Computed values

Q: What does r2SCAN meta-GGA give for anti-K2NiF4-type Ca4Sb2O ((001) in-plane biaxial strain of -3%)?
A: The total energy per atom referenced to zero strain is 19.52 meV/atom and the mean in-plane stress (negative in compression) is -4.243 GPa.